{"formula": "calcite-type AlBO3", "sg": "R-3c, no. 167", "xc": "r2SCAN", "high-frequency dielectric constant ε∞": 3.04, "lowest optical phonon frequency at Γ [1/cm]": 322, "highest optical phonon frequency for q → 0 including the nonanalytic term [1/cm]": 1452}
{"formula": "rhombohedral K3Au3As2", "sg": "R-3m, no. 166", "xc": "r2SCAN+rVV10", "lowest optical phonon frequency at Γ [1/cm]": 44, "highest optical phonon frequency for q → 0 including the nonanalytic term [1/cm]": 240}
{"formula": "monoclinic SrGa2GeO6", "sg": "C2/m, no. 12", "xc": "r2SCAN, averaged at 300 K", "average hole effective mass [m_e]": 3.43}
{"formula": "Ag3SbSe3", "sg": "R3c", "xc": "r2SCAN+rVV10", "heat of formation [eV/atom]": -0.16}
{"formula": "hexagonal Li3IrPd2", "sg": "P-6m2, no. 187", "xc": "r2SCAN", "intrinsic resistivity at 300 K [μΩ·cm]": 5.7}
{"formula": "Ca2CdAs2", "sg": "Cmc21", "xc": "r2SCAN+rVV10", "remark": "without LO-TO splitting", "highest optical phonon frequency at Γ [1/cm]": 248}
{"formula": "tetragonal PbSe2", "sg": "I4/mcm, no. 140", "xc": "rev-vdW-DF2", "heat of formation [eV/atom]": -0.34}
{"formula": "rhombohedral NaTaO2", "sg": "R3m, no. 160", "xc": "r2SCAN, for one domain at 0 K", "absolute c-axis piezoelectric strain coefficient d33 [pC/N]": 0.2}